Formula	Space group	System	Functional	Remark	Result
amorphous HfO2 with 6.7 OH per nm²	-	reaction O-H* + AlMe2(OiPr) → O-AlMe2* + iPrOH (AlMe2(OiPr) = isopropoxodimethylaluminium), 1.19 nm² cell	HSE06-D3(BJ)//r2SCAN+rVV10	r2SCAN+rVV10 missed its lab check on barriers; one patch of a glass that a learned potential made	saddle-point energy relative to the isolated reactants -2.36 eV
AlHCp adsorbed on Al-terminated Al3Ti(110)	-	-	r2SCAN+rVV10//rev-vdW-DF2	the same calculation in rev-vdW-DF2 missed its lab check	E_f [reference phases: Al(s), CH4(g), H2(g)] 5.29 eV
gaseous SiH2I2	-	name: diiodosilane	B2GP-PLYP-D3(BJ)//ωB97X-D3(BJ)	not checked against measurements	adiabatic ionization energy (AIE) including structural rearrangement of the cation 9.22 eV; adiabatic electron affinity (AEA) 1.09 eV; vertical photodetachment energy of the anion 2.46 eV
gas-phase DEA reaction VF4 + e⁻ → VF3 + F⁻	-	-	CCSD(T)//ωB97X-D3(BJ)	not checked against measurements; some of this molecule's thresholds have a large triples correction; a structure keeps a stray imaginary mode	thermodynamic threshold energy at 0 K 1.34 eV
β-Ga2O3	C2/m	W on Ga's site, octahedral Ga site, charge +3, no free-carrier scattering, 1e20 defects/cm³, averaged over directions	HSE06 (partly with r2SCAN force constants) + T-matrix and Boltzmann transport	the same calculation in r2SCAN missed its lab check on dopants that give free carriers; the defect's scattering is probably a little low; the change in the bonds probably reaches beyond the atoms calculated; probably a little high, from the phonon mesh	phonon thermal conductivity degradation (T = 300 K) 41 %; excess thermal resistivity at 300 K 43 m K/kW
low quartz (silicon dioxide)	-	C_O–C_O complex, charge -1, spin 1/2, about C1 symmetry, nucleus: Si with 3 O at 1.63 to 1.66 Å and 1 C at 1.80 Å, 2.83 Å from the atom with the most spin	DD-PBE0 on HSE06 geometries	-	spin-up minus spin-down electron count in the atom's Voronoi cell 0.035 electrons
intermediate in the aqueous cleavage of the Hf-N bond of Hf(OH)3-NHHf(OH)3 (a cluster model of the oxidised surface of a nitride of Hf) by F⁻	-	3 further explicit waters, etchant at 1 mol/L, a path on which the metal first binds the new group; at this point: with the bond whole and a new group other than water on the metal	B3LYP-D4/C-PCM	-	Hf–N(leaving group) distance 2.288 angstrom; Hf–F bond distance (new bond) 2.036 angstrom; ∠(new ligand–central atom–leaving group) 87 °
gas-phase dissociative ionization e⁻ + Si(vinyl)Cl2 → SiCl2 + C2H3⁺ + 2 e⁻	-	-	B2GP-PLYP-D3(BJ)//ωB97X-D3(BJ)	not checked against measurements	thermodynamic threshold energy at 0 K 11.01 eV
m-zirconium dioxide	-	Cu_Zr center, charge 0, spin 1/2, about C1 symmetry, nucleus: Cu with 4 O at 1.81 to 1.89 Å, part of the defect, 3.07 Å from the atom with the most spin	DFT-HSE06	transition-metal guests' couplings missed their lab check	Fermi contact contribution to the ⁶³Cu hyperfine coupling -5.47 MHz; ⁶³Cu anisotropic hyperfine constant b (A∥ = a + 2b) 2.39 MHz
CC(O)O* → CO2* + C* on Mo(321)	-	-	harmonic transition-state theory on r2SCAN+rVV10//rev-vdW-DF2	the same calculation in rev-vdW-DF2 missed its lab check on barriers; the saddle has no imaginary mode on a rigid slab; the barrier may be too low, as DFT didn't follow the whole path	log10 k_fwd (s⁻¹) at 200 °C 2.5; log10 k_fwd (s⁻¹) at 300 °C 4.3; log10 k_fwd (s⁻¹) at 400 °C 5.6; common logarithm of the rate constant of the back reaction in s⁻¹ per site, at 300 °C and unit coverages 3.8
B31 nickel monosilicide	-	Ru_Ni center	DFT-r2SCAN	not checked against measurements	relaxation volume 5.4 Å3; rate of change of formation energy with (001) in-plane biaxial tensile strain -5 meV/%; formation energy change per unit tensile strain under [100] uniaxial stress -33 meV/%
gaseous Ni(dmap)2⁻	-	doublet, anion of: bis(1-dimethylamino-2-propoxo)nickel	ωB97X-D3(BJ)	-	distance from central Ni to ligand O 2.019 angstrom; distance from central Ni to ligand N 2.133 angstrom; N-Ni-N bond angle 180 °; N-Ni-O bond angle (min.) 85 °; maximum bond angle θ(N-Ni-O) 95 °; O-Ni-O bond angle 175 °
gaseous SnH3I	-	name: trihydridoiodotin	binary-encounter-Bethe (BEB) theory on Hartree-Fock orbitals with an ωB97M-V threshold	not checked against measurements	total electron-impact ionization cross section at 70 eV 10.6 Å²; total electron-impact ionization cross section at 100 eV 9.60 Å²; total electron-impact ionization cross section at 200 eV 6.86 Å²; total electron-impact ionization cross section at 500 eV 3.72 Å²; total electron-impact ionization cross section at 1000 eV 2.18 Å²
gaseous Al(NEtMe)3	-	name: tris(ethylmethylamido)aluminium	ωB97M-V//ωB97X-D3(BJ)	not checked against measurements; the ion is at best metastable	adiabatic electron affinity (AEA) -0.32 eV; vertical photodetachment energy of the anion 0.79 eV
Sb-doped ZnO (P63mc, 2.78% of Zn sites substituted, 1.2×10²¹ cm⁻³)	-	ordered neutral dopants, r2SCAN lattice parameters of the pristine host, site symmetry 3m, spin-orbit coupling neglected	TASK on r2SCAN geometries	not checked against measurements; another form is close in energy, and other methods may prefer it	mean energy of the Sb p level in the conduction band (above the valence band edge) 4.00 eV; bottom of the Sb p level in the conduction band (above the valence band edge) 3.80 eV; top of the Sb p level in the conduction band (above the valence band edge) 4.12 eV; filling of the Sb p level in the conduction band 0.0 %; share on Sb of the Sb p level in the conduction band 38 %
a-InGaZnO4	-	Ga atom (with a share of the trapped electrons; neighbours O at 1.84, 1.88 and 1.98 Å; nearest metal In at 2.65 Å; 2.17 Å from the defect) at an O vacancy holding one H (charge -1; as H on metal; the missing O was bonded to 3 In and 1 Ga; nearest metals Ga at 2.0 Å, Ga at 2.2 Å, In at 2.3 Å, In at 2.3 Å and In at 2.9 Å)	DFT-r2SCAN	such values missed their lab check; a learned potential made the glass; metals trap two of the electrons, and in HSE06 such forms are almost never as stable as charge +1; includes a lasting rearrangement of the glass	⁷¹Ga quadrupole coupling C_Q (eQV_zz/h) 22.5 MHz; η (EFG) 0.36
zero-bias (short-circuit) wurtzite Al0.67Sc0.33N(0001) capacitor with two SrO-terminated SrNbO3(001) contacts	-	8 cation planes thick, ordered alloy with zigzag chains of the rarer cation, cubic perovskite SrNbO3 strained to fit the film, abrupt single-domain model	r2SCAN+rVV10	not checked against measurements	average out-of-plane polar cation–anion displacement in the bulk 0.50 angstrom
CH3NH2 adsorbed on Ni-terminated δ-Ni2Si(100) (axes b < a < c)	-	-	rev-vdW-DF2	-	minimum adsorbate–surface N–Ni distance 2.00 angstrom; C–H bond length in the adsorbate 1.10 angstrom; C–N bond length in the adsorbate 1.48 angstrom; N–H bond length in the adsorbate 1.02 angstrom
SiH3SiH2SiH2(ads) on CoSi2(111) with Si termination and a precoverage of 16.1 Si/nm²	-	1.12 nm² of surface per periodic cell	rev-vdW-DF2	-	shortest Si(adsorbate)–Si(surface) bond length 2.36 angstrom; longest Si–H bond in the adsorbed species 1.50 angstrom; longest silicon-silicon bond length in the adsorbate 2.36 angstrom
layered hexagonal GaN alloyed with B (8.33% of the cation sublattice), flat layers imposed	-	+3% biaxial strain relative to the wurtzite phase's (0001) plane, one Ga44B4N48 SQS cell	DFT (LDA)	not checked against measurements	lattice constant a 3.194 angstrom; cell parameter c 4.869 angstrom
atomic H adsorbed on clean Ti(0001)	-	at an adsorbate coverage of 0.84 per square nanometre	r2SCAN+rVV10	this method missed its lab check; the slab's magnetism is unchecked; the slab's magnetism is probably much exaggerated	E_slab+ads − E_slab − E_ads,free -3.54 eV; adsorption energy referenced to half a gas-phase H2 molecule -1.21 eV
TiO2 (amorphous)	-	one Ar atom, most stable location in one simulation box, center-to-nearest-atom distance in undisturbed glass: 1.79 Å, shortest contact: Ar···O 2.58 Å	rev-vdW-DF2 on r2SCAN+rVV10 geometries	not checked against measurements; a learned potential made the glass; bonds of the glass change	energy of solution from the gas phase (negative if energetically favourable) 1.04 eV
aqueous conversion of [Sn(NH2OH)(H2O)5]²⁺ (distorted pentagonal pyramidal, singlet, ligand bound by 1 O on N, protonated at amine N) to [Sn(NH2OH)(H2O)4]²⁺ (square pyramidal, singlet, ligand bound by 1 O on N, protonated at amine N)	-	balanced by liquid water; ligand, in any protonation state: hydroxylamine	PBE0-D3(BJ)/SMD//B3LYP-D4 with no outer waters	not checked against measurements	standard ΔG at 25 °C -7.5 kJ/mol
Ru(0001), with a quarter layer of O in hcp hollows (2×2)	-	surface Ru atom (bonded to H and 9 Ru; 1.2 Å below the adsorbate-free surface's top heavy atom; one of 2 alike) beside intact adsorbed SiMe2(NMe2)2, coverage 0.99 per nm²	PBEsol ΔSCF on r2SCAN+rVV10 geometries	its lab check passed, but had no case like this	binding energy of the Ru 3d5/2 photoemission line (zero at the Fermi level, calibrated using one measured line) 279.60 eV; Ru 3d5/2 core-level shift with respect to the substrate line -0.39 eV